Computed values

Within HSE12, P on the Se site (next to 3 Mo) in NbMoS3Se (Cm, no. 8) (1 of 6 replaced) is found to have a total spin moment ms of the cell of 3 Bohr magnetons and a largest local magnetic moment (spin contribution) of 0.427 Bohr magnetons.